Calculated properties

diamond cubic Si (Fd-3m), interstitial Hf, charge 0, spin 1, about C3v symmetry, nucleus: Si with 4 Si at 2.33 to 2.48 Å and 1 Hf at 2.82 Å, 2.82 Å from the atom with the most spin, mean of 3 alike by r²SCAN on HSE06 geometries (remark: the ground state is unsure; sensitive to the k-mesh; the isotropic part lacks core polarization) → isotropic ²⁹Si hyperfine coupling a 1.05 MHz, axial ²⁹Si hyperfine coupling b (A∥ = a + 2b) -2.21 MHz